Calculated properties

With r²SCAN with HSE06 band edges, we obtain for a Nd substitutional on K (Nd_K) in K₂Zr(BO₃)₂ in R-3m (remark: further charges may be stable) a unpaired electrons outside 4f shells (charge +2) of 0.00, a unpaired electrons outside 4f shells (charge +1) of 1 and a unpaired electrons outside 4f shells (charge 0) of 0.00.